| Compound | System | Functional | Remark | log base 10 of the number of barrier crossings per second per open site from the gas at 25 °C and 1 Torr | log base 10 of the number of barrier crossings per second per open site from the gas at 250 °C and 1 Torr | log base 10 of the number of barrier crossings per second per open site from the gas at 600 °C and 1 Torr |
|---|---|---|---|---|---|---|
| α-cristobalite SiO2(101) at a single-silanol coverage of 4.9 groups/nm² | etch step (*NH)2(*O)SiF + H(g) → (*NH)2SiHF + *O• (H• breaking the Si-O back bond, from the Si side; NH in place of two of the site's O neighbours), simulation box with 1.63 nm² in-plane area | transition-state theory on HSE06-D3(BJ)//r2SCAN+rVV10 with a CCSD(T) cluster correction | this method missed its lab check on barriers; a lower path may exist; semilocal DFT tends to lower or remove radicals' barriers; the saddle may be that of another motion | -36.5 | -18.7 | -9.3 |